Within transition-state theory on rev-vdW-DF2//r2SCAN+rVV10, Mo(CO)6 adsorbed on a full inhibitor layer of methanethiol (bound by MeSH + OH* → CH3S* + H2O; 4.5 per nm²) on a-Al2O3 slab with 7.2 surface OH per nm² (cell footprint 1.11 nm², gas pressure set to 10 Pa) (remark: not checked against measurements; one patch of a glass that a learned potential made; the slab has a lower form; with estimated vibrations) is found to have a log10 of the equilibrium fractional coverage by the intact molecule, ignoring reactions (250 °C) of -8.1.